DFT results

Calculations on an In atom (bonded to 5 O at 2.07 to 2.30 Å) in a-InGaZnO4 obtained at a quenching rate of 270 K ps⁻¹ (undefected host, quenched structure no. 5) with HSE06 on r2SCAN geometries (remark: such values missed their lab check, which had only other elements; a learned potential made the glass) yield a quadrupole coupling C_Q of ¹¹⁵In of 194 MHz.